{"formula": "V3Al", "sg": "P4/mmm", "case": "-2.4% isotropic strain within the (100) plane", "xc": "DFT-LDA", "density of states within about 0.2 eV of the Fermi level [states/eV per atom]": 0.810, "mean Fermi velocity [10⁵ m/s]": 2.548}
{"formula": "InAl2P2Bi", "sg": "P3m1", "xc": "DFT-LDA", "remark": "doubtful", "density of states within about 0.2 eV of the Fermi level [states/eV per atom]": 0.438}
{"formula": "ZrTiSe2Te2", "sg": "P3m1", "case": "+1% uniaxial strain along [11-20]", "xc": "HSE06+D3(BJ)", "density of states within about 0.2 eV of the Fermi level [states/eV per atom]": 0.195, "energy relative to the unstrained cell [meV/atom]": 0.778, "uniaxial stress, positive in tension [GPa]": 0.930}
{"formula": "ordered Pb2Si0.5Ge2.5", "sg": "Cm", "xc": "DFT-LDA", "density of states within about 0.2 eV of the Fermi level [states/eV per atom]": 0.083}
{"formula": "Co3Si2", "sg": "R-3m", "xc": "optPBE-vdW", "density of states within about 0.2 eV of the Fermi level [states/eV per atom]": 1.015, "spin polarisation near the Fermi level [%]": -33.73, "largest spin moment on one atom [μB]": 0.242}
{"formula": "Ge4Si3C", "sg": "Pm", "case": "-3.6% isotropic strain within the (100) plane", "xc": "SCAN", "density of states within about 0.2 eV of the Fermi level [states/eV per atom]": 0.143}
{"formula": "Cd4MgTe5", "sg": "R-3m", "xc": "GAM", "density of states within about 0.2 eV of the Fermi level [states/eV per atom]": 0.480}
{"formula": "HfPdCuIn", "sg": "F-43m", "case": "+4.5% isotropic strain within the (110) plane", "xc": "HSE03", "density of states within about 0.2 eV of the Fermi level [states/eV per atom]": 0.337, "mean Fermi velocity [10⁵ m/s]": 5.600, "energy relative to the unstrained cell [meV/atom]": 43.90, "mean in-plane stress, positive in tension [GPa]": 8.147}
{"formula": "TiAgAu", "sg": "I4mm", "xc": "DFT (r2SCAN)", "density of states within about 0.2 eV of the Fermi level [states/eV per atom]": 0.461, "mean Fermi velocity [10⁵ m/s]": 3.538, "spin polarisation near the Fermi level [%]": 40.87, "largest spin moment on one atom [μB]": 0.480}
{"formula": "MgLaRhSi2", "sg": "I-4m2", "xc": "DFT-LDA", "density of states within about 0.2 eV of the Fermi level [states/eV per atom]": 0.423}
{"formula": "Hf2TiTe6", "sg": "P-3m1", "case": "+2% isotropic strain within the (0001) plane", "xc": "vdW-DF2", "density of states within about 0.2 eV of the Fermi level [states/eV per atom]": 0.364}
{"formula": "PtIr3Ge2Si2", "sg": "Amm2", "xc": "LAK", "density of states within about 0.2 eV of the Fermi level [states/eV per atom]": 0.481}
{"formula": "ordered NbGa0.5Al1.5", "sg": "R-3m", "case": "cell parameters taken from Hf2GaAl3", "xc": "hybrid DFT (HSE06)", "density of states within about 0.2 eV of the Fermi level [states/eV per atom]": 0.524}
{"formula": "NbMoSe3Te", "sg": "P3m1", "case": "-2% isotropic strain within the (0001) plane", "xc": "HISS+SOC", "density of states within about 0.2 eV of the Fermi level [states/eV per atom]": 0.356}
{"formula": "Au2SiSb", "sg": "R3m", "xc": "WC", "density of states within about 0.2 eV of the Fermi level [states/eV per atom]": 0.451, "mean Fermi velocity [10⁵ m/s]": 8.561}
{"formula": "ZrOsGe", "sg": "P-62m", "xc": "DFT (PBEsol)", "density of states within about 0.2 eV of the Fermi level [states/eV per atom]": 0.455}
{"formula": "FeRh2In", "sg": "P4/mmm", "case": "uniaxial strain ε = -4.5% along [100]", "xc": "DFT (PBEsol)", "density of states within about 0.2 eV of the Fermi level [states/eV per atom]": 0.694, "mean Fermi velocity [10⁵ m/s]": 2.837, "spin polarisation near the Fermi level [%]": -62.56, "largest spin moment on one atom [μB]": 3.212, "energy relative to the unstrained cell [meV/atom]": 4.210, "uniaxial stress, positive in tension [GPa]": -3.422}
{"formula": "NbAl", "sg": "P2_1/m", "xc": "r2SCAN+rVV10+SOC", "density of states within about 0.2 eV of the Fermi level [states/eV per atom]": 0.496, "mean Fermi velocity [10⁵ m/s]": 4.485}
{"formula": "TaNb2N3", "sg": "Cm", "xc": "BEEF-vdW", "density of states within about 0.2 eV of the Fermi level [states/eV per atom]": 0.081}
{"formula": "Zr3SiS", "sg": "Cmcm", "xc": "DFT (PBEsol)", "density of states within about 0.2 eV of the Fermi level [states/eV per atom]": 0.537, "shear modulus (Hill average) [GPa]": 62.93, "Young's modulus (Hill average) [GPa]": 164.2, "Poisson's ratio (Hill average)": 0.305, "longitudinal speed of sound in a polycrystal [km/s]": 6.168, "transverse speed of sound in a polycrystal [km/s]": 3.267}
{"formula": "SrLaAg2As2", "sg": "P-3m1", "case": "cell parameters taken from SrLaAg2Sb2", "xc": "DFT (r2SCAN)", "density of states within about 0.2 eV of the Fermi level [states/eV per atom]": 0.431}
{"formula": "P4Te3", "sg": "R-3m", "case": "at 1.5 GPa", "xc": "HSE06+D3(BJ)", "density of states within about 0.2 eV of the Fermi level [states/eV per atom]": 0.147}
{"formula": "ZrPdGeSi", "sg": "Pmn2_1", "xc": "DFT (PBEsol)", "density of states within about 0.2 eV of the Fermi level [states/eV per atom]": 0.255, "shear modulus (Hill average) [GPa]": 31.10, "Young's modulus (Hill average) [GPa]": 86.46, "Poisson's ratio (Hill average)": 0.390, "longitudinal speed of sound in a polycrystal [km/s]": 4.745, "transverse speed of sound in a polycrystal [km/s]": 2.015}
{"formula": "LaMo2Si2C", "sg": "P4/mmm", "case": "uniaxial strain ε = +2.4% along [110]", "xc": "vdW-DF-cx", "density of states within about 0.2 eV of the Fermi level [states/eV per atom]": 0.467, "energy relative to the unstrained cell [meV/atom]": 7.121, "uniaxial stress, positive in tension [GPa]": 5.791}